| crystal | system | theory | result |
|---|---|---|---|
| an intermediate of the gas-phase ligand exchange Ga(CH3)3 + AlCl3 → Ga(CH3)2Cl + Al(CH3)Cl2 | singlet, with both the old and the new bonds | ωB97X-D3(BJ) | Ga–C separation for the bond that undergoes scission in the reaction 2.24 angstrom; Mayer bond index of the Ga-C bond that the reaction cleaves 0.45; Al–Cl separation for the bond that undergoes scission in the reaction 2.22 angstrom; Mayer bond index of the Al-Cl bond that the reaction cleaves 0.79; Ga-Cl internuclear distance for the bond formed in going from reactants to products 2.41 angstrom; Ga-Cl MBO (bond formed on reaction) 0.44 |
| gaseous GaMe2(OiPr) | name: isopropoxodimethylgallium | ωB97X-D3(BJ) | Ga–C interatomic distance (central atom to ligand) 1.963 angstrom; r(Ga-O) 1.798 angstrom; bond angle ∠(C–Ga–C) 129 °; C-Ga-O bond angle (min.) 113 °; max. bond angle C-Ga-O 118 ° |
| transition state for the gas-phase ligand-exchange reaction Ga(CH<sub>3</sub>)<sub>3</sub> + TiCl<sub>4</sub> → Ga(CH<sub>3</sub>)<sub>2</sub>Cl + Ti(CH<sub>3</sub>)Cl<sub>3</sub> | singlet path, step 1 of 2 | ωB97X-D3(BJ) | Ga–C separation for the bond that undergoes scission in the reaction 2.02 angstrom; Mayer bond index of the Ga-C bond that the reaction cleaves 0.76; Ti–Cl separation for the bond that undergoes scission in the reaction 2.40 angstrom; Mayer bond index of the Ti-Cl bond that the reaction cleaves 0.72; Ga-Cl internuclear distance for the bond formed in going from reactants to products 2.38 angstrom; Ga-Cl MBO (bond formed on reaction) 0.45 |
| gas-phase ligand exchange between Ga(CH<sub>3</sub>)<sub>3</sub> and Al(C<sub>2</sub>H<sub>5</sub>)<sub>3</sub> to form Ga(C<sub>2</sub>H<sub>5</sub>)(CH<sub>3</sub>)<sub>2</sub> and Al(C<sub>2</sub>H<sub>5</sub>)<sub>2</sub>(CH<sub>3</sub>) | - | ωB97X-D3(BJ) | first reactant's reacting Ga–C bond length 1.97 angstrom; Mayer bond order of the first reactant's reacting gallium–carbon bond 1.03; q(Ga) (Hirshfeld, reactant 1) 0.52 e; reacting Al-C bond distance in reactant 2 1.96 angstrom; Al-C Mayer BO (reacting bond, reactant 2) 1.03; q<sub>Hirshfeld</sub>(Al) in reactant 2 0.57 e |
| gaseous GaEt3(NH2Me) | - | PBE0-D3(BJ) | Ga-C bond distance, center to ligand 1.993 angstrom; Ga-N bond distance, center to ligand 2.164 angstrom; intrinsic atomic orbital partial charge on the central gallium 0.77 e; QTAIM charge on the central Ga 1.34 e |
| gaseous GaMe2(NMe3)⁻ | singlet, anion of: dimethyl(trimethylamine)gallium | ωB97X-D3(BJ) | Ga–C interatomic distance (central atom to ligand) 2.106 angstrom; r(Ga-N) 2.625 angstrom; bond angle ∠(C–Ga–C) 97 °; C-Ga-N bond angle (min.) 88 °; max. bond angle C-Ga-N 89 ° |
| gaseous GaMeEt⁻ | singlet, anion of: ethyl(methyl)gallium | ωB97X-D3(BJ) | Ga–C interatomic distance (central atom to ligand) 2.092 angstrom; bond angle ∠(C–Ga–C) 95 ° |
| exit-channel complex of the gas-phase Ga(C<sub>2</sub>H<sub>5</sub>)<sub>3</sub> + Si<sub>2</sub>H<sub>6</sub> → GaH(C<sub>2</sub>H<sub>5</sub>)<sub>2</sub> + CH<sub>3</sub>CH<sub>2</sub>SiH<sub>2</sub>SiH<sub>3</sub> ligand exchange | singlet | ωB97X-D3(BJ) | Ga–C separation for the bond that undergoes scission in the reaction 3.76 angstrom; Mayer bond index of the Ga-C bond that the reaction cleaves 0.00; Si–H separation for the bond that undergoes scission in the reaction 3.02 angstrom; Mayer bond index of the Si-H bond that the reaction cleaves 0.00; Ga-H internuclear distance for the bond formed in going from reactants to products 1.59 angstrom; Ga-H MBO (bond formed on reaction) 0.92 |
| gaseous GaPhCl2⁺ | doublet, cation of: dichloro(phenyl)gallium | ωB97X-D3(BJ) | Ga–C interatomic distance (central atom to ligand) 1.972 angstrom; Ga–Cl interatomic distance (central atom to ligand) 2.098 angstrom; angle subtended at Ga by C and Cl 117 °; bond angle ∠(Cl–Ga–Cl) 127 ° |
| exit-channel complex of the gas-phase Ga(CH<sub>3</sub>)<sub>3</sub> + SiH<sub>2</sub>Cl<sub>2</sub> → Ga(CH<sub>3</sub>)<sub>2</sub>Cl + SiH<sub>2</sub>ClCH<sub>3</sub> ligand exchange | singlet | ωB97X-D3(BJ) | Ga–C separation for the bond that undergoes scission in the reaction 4.07 angstrom; Mayer bond index of the Ga-C bond that the reaction cleaves 0.00; Si–Cl separation for the bond that undergoes scission in the reaction 3.54 angstrom; Mayer bond index of the Si-Cl bond that the reaction cleaves 0.03; Ga-Cl internuclear distance for the bond formed in going from reactants to products 2.20 angstrom; Ga-Cl MBO (bond formed on reaction) 0.93 |
| gas-phase ligand exchange between Ga(CH<sub>3</sub>)<sub>3</sub> and Si<sub>2</sub>H<sub>6</sub> to form GaH(CH<sub>3</sub>)<sub>2</sub> and CH<sub>3</sub>SiH<sub>2</sub>SiH<sub>3</sub> | - | ωB97X-D3(BJ) | first reactant's reacting Ga–C bond length 1.97 angstrom; Mayer bond order of the first reactant's reacting gallium–carbon bond 1.03; q(Ga) (Hirshfeld, reactant 1) 0.52 e; reacting Si-H bond distance in reactant 2 1.49 angstrom; Si-H Mayer BO (reacting bond, reactant 2) 0.95; Hirshfeld stockholder charge on the Si atom where the second reactant reacts 0.2 e |
| gaseous GaMe2(SiMe3)⁺ | doublet, cation of: dimethyl(trimethylsilyl)gallium | ωB97X-D3(BJ) | Ga–C interatomic distance (central atom to ligand) 1.938 angstrom; r(Ga-Si) 2.655 angstrom; bond angle ∠(C–Ga–C) 148 °; angle subtended at Ga by C and Si 106 ° |